First-principles data

Na2PdF5 (C2/c) was studied in r²SCAN+rVV10, where its shear elastic modulus equals 13 GPa and its modulus of elasticity equals 35 GPa.
Within r²SCAN+rVV10, Bi<sub>2</sub>Ni<sub>3</sub>S<sub>2</sub> (I2<sub>1</sub>3) is found to have a shear elastic modulus of 25 GPa and a modulus of elasticity of 69 GPa.
Within r2SCAN, Fe<sub>2</sub>Ge<sub>7</sub>Y<sub>3</sub> (C2/m) is found to have a shear elastic modulus of 44 GPa and a modulus of elasticity of 112 GPa.
Co<sub>4</sub>Ga<sub>3</sub>Mn (Fmm2) was studied in r2SCAN, where its shear elastic modulus equals 96 GPa and its modulus of elasticity equals 241 GPa.
BaF<sub>5</sub>Y (C2/c) was studied in r2SCAN, where its shear elastic modulus equals 33 GPa and its modulus of elasticity equals 86 GPa.
Within r2SCAN, Nb3Te2 (I4/mmm) is found to have a shear elastic modulus of 25 GPa and a modulus of elasticity of 65 GPa.
F<sub>3</sub>FeRb (Cmmm) was studied in r²SCAN+U, where its shear elastic modulus equals 22 GPa and its modulus of elasticity equals 61 GPa.
Within r2SCAN, Gd<sub>3</sub>O<sub>7</sub>Ru (Cmc2<sub>1</sub>) is found to have a shear elastic modulus of 74 GPa and a modulus of elasticity of 188 GPa.